Calculated properties

the gas-phase dissociative ionization e⁻ + CHFClBr → CHFCl⁺ + Br + 2 e⁻ | B2GP-PLYP-D3(BJ)//ωB97X-D3(BJ) (remark: this method's mean absolute error is over its lab check's limit) | thermochemical threshold at 0 K 11.07 eV
aqueous cleavage of the Si-Sb bond of SiH2(OH)-SbH2 (a cluster model of antimony-doped silicon) by HF, 3 further explicit waters, etchant at 1 mol/L, associative path | ωB97M-V/C-PCM//B3LYP-D4 (remark: this method missed its lab check) | largest free energy barrier at 25 °C measured from the reactants or any preceding minimum 61.4 kJ mol⁻¹ | log10 of the pseudo-first-order Eyring rate constant per bond in s⁻¹ at 25 °C and 1 mol/L etchant 2.0
amorphous HfO<sub>2</sub> with 6.7 OH per 100 Å² of surface, reaction O-H* + MoO2Br2 → O-MoOBr2(OH)*, 1.19 nm² cell, gas at 10 Pa | transition-state theory on optB88-vdW//r2SCAN+rVV10 (remark: r2SCAN+rVV10 missed its lab check on sticking probabilities; one patch of a glass that a learned potential made) | log10 of the first-order rate constant for reaction of the adsorbed species, in s⁻¹, at 250 °C 9.6
amorphous In-Ga-Zn oxide (In:Ga:Zn = 2:1:1), O atom (bonded to 2 In, 1 Ga and 1 Zn at 1.85 to 2.33 Å), defect-free, quenched sample 2 | LAK on r2SCAN geometries (remark: such values missed their lab check; a learned potential made the glass) | C_Q(¹⁷O) -2.41 MHz
anatase (TiO<sub>2</sub>)_8 containing 6 substitutional Sn at Ti positions, one quasi-random cell, stress-free, space group C2/m | DFT (LDA) (remark: not checked against measurements) | calculated bandgap energy 2.54 eV
bare Cu(100), ordered monolayer of the carboxylic acid C13H26O2 (R-COOH → RCOO* + ½ H2, R = dodecyl) | optB88-vdW on rev-vdW-DF2 geometries (remark: not checked against measurements; a small difference, which magnifies errors) | differential reaction energy per molecule from 3.94 to 4.51 molecules/nm² (negative = favorable) -2.4 eV | differential reaction energy per molecule from 4.51 to 5.26 molecules/nm² (negative = favorable) -2.6 eV
hydroxylated α-cristobalite SiO<sub>2</sub>(101) (single silanols, 4.9 OH/nm²), C atom (in C4H12NSi; bonded to N and 3 C) of the adsorbed product of the step O-H* + SiH2(NHtBu)2 → O-SiH2(NHtBu)* + tBuNH2, coverage 0.61 per nm² | r2SCAN ΔSCF on r2SCAN+rVV10 geometries (remark: its lab check passed, but had no case like this; the product may have lower forms) | C 1s core-level binding energy (CLBE, from the surface's pre-adsorption vacuum level, aligned to one measured peak) 291.67 eV
Ge_Ga point defect in suspended monolayer GaTe | r2SCAN+rVV10 (remark: such values missed their lab check) | donor level (+1/0) above E<sub>v</sub> 1.09 eV | donor level (+1/0) below E<sub>c</sub> 0.75 eV | defect level ε(+1/0) with respect to the vacuum level -4.44 eV | acceptor level (0/−1) above E<sub>v</sub> 1.63 eV | acceptor level (0/−1) below E<sub>c</sub> 0.22 eV | defect level ε(0/-1) with respect to the vacuum level -3.91 eV
amorphous In-Ga-Zn oxide (In:Ga:Zn = 5:1:3), O atom (bonded to 1 In and 2 Ga; 2.58 Å from the defect) at interstitial H (charge +1; as a hydroxyl; nearest metals Zn at 2.3 Å, In at 2.6 Å, In at 2.7 Å, In at 2.7 Å and Zn at 3.0 Å) | DFT (r2SCAN) (remark: not checked against measurements; a learned potential made the glass; without the cell's charged background, about 0.2 eV higher per unit of positive charge; with the core hole its sign may differ) | initial-state O 1s core-level binding energy shift relative to the O average in the defect-free film 0.70 eV | O 1s binding energy shift in the initial-state approximation, relative to the same atom without the defect 0.17 eV
silicon [Fd-3m, No. 227], substitutional Sc on the Si site at the (111) intrinsic stacking fault, charge -1 | PBEsol on rescaled r2SCAN geometries (VASP) (remark: not checked against measurements) | ΔE<sub>seg</sub> (site adjacent to the fault plane, nearest position, negative = segregation favored) -0.137 eV
gas-phase reaction Cr(CO)5(PF3) → Cr(CO)4(PF3) + CO | a collision-limit estimate on ωB97M(2)//PBE0-D3(BJ) (remark: not checked against measurements) | log10 of an upper bound on the high-pressure rate constant in s⁻¹ at 200 °C -3.6 | log10 of an upper bound on the high-pressure rate constant in s⁻¹ at 300 °C 0.2 | log10 of an upper bound on the high-pressure rate constant in s⁻¹ at 400 °C 2.8
Ta replacing one Ni atom at a depth of 0.7 Å in Ni-terminated δ-Ni<sub>2</sub>Si(100), axes b < a < c | BEEF-vdW on rescaled rev-vdW-DF2 geometries (remark: the same calculation in rev-vdW-DF2 missed its lab check on pure metals; the clean slab may be magnetic; a host atom moved far off its site) | substitution energy of Ta for Ni relative to solid Ta and ferromagnetic bulk Ni 1.54 eV
CO on Si-terminated C54-TiSi<sub>2</sub>(111) | rev-vdW-DF2 (remark: this method missed its lab check on binding energies) | adsorption free energy in the harmonic approximation at 200 °C and 10 Pa -0.17 eV | adsorption free energy in the harmonic approximation at 300 °C and 10 Pa 0.06 eV | adsorption free energy in the harmonic approximation at 400 °C and 10 Pa 0.28 eV
gallium arsenide [F-43m, No. 216], slip by 1/6[11-2] on the (111) plane, in the glide set, with 2×10²⁰ free electrons per cm³ | DFT (r2SCAN) | modulus of the Burgers vector for this slip 2.314 angstrom
fluorinated β-Ga2O3(010), with 11.6 F per nm², ligand transfer F* + HCl → Cl* + HF, which hands Cl to a top Ga atom (originally bonded to 3 F and 2 O), 1.37 nm² cell | rev-vdW-DF2//r2SCAN+rVV10 (remark: r2SCAN+rVV10 missed its lab check on barriers; a higher saddle may lie on the way; the saddle covers only a later part of the step; the saddle may be that of another motion; the surface is metastable, as it has a lower form) | activation energy from the initial state 0.10 eV | ΔE<sub>TS</sub> (relative to the separated reactants) -0.53 eV | effective activation energy E<sub>a</sub>,eff (largest uphill climb from any state to a later one, desorption included) 0.92 eV
polar o-HfO<sub>2</sub> (Pca2_1) with a cation sublattice that is 6.25% W and 3.12% vacant, the vacancies compensating the W, stress-free, one quasi-random Hf29W2O64 cell, single domain, axis 1 the long one and 3 along the polarization as counted from fluorite | hybrid DFT (HSE06) (remark: not checked against measurements) | elastic stiffness constant C<sub>11</sub> 245 GPa | elastic stiffness constant C<sub>22</sub> 353 GPa | elastic stiffness constant C<sub>33</sub> 351 GPa | elastic stiffness constant C<sub>23</sub> 99 GPa | elastic stiffness constant C<sub>13</sub> 52 GPa | elastic stiffness constant C<sub>12</sub> 83 GPa